Calculated properties

Task: estimate the DFT (LDA) result for monolayer SnSiSSe in the SnS structure (Si, S above, Sn, Se below) (uniform polarization reversal at fixed lattice) (remark: not checked against measurements; the gap closes away from the polar form, so it's sensitive to the k-mesh).
Answer: switching barrier 459.53 meV per 4-atom cell

Task: estimate the DFT (LDA) result for single-layer SnS-type Si2STe with upper Si/S and lower Si/Te atoms (uniform polarization reversal at fixed lattice) (remark: not checked against measurements; the gap closes away from the polar form, so it's sensitive to the k-mesh).
Answer: switching barrier 132.91 meV per 4-atom cell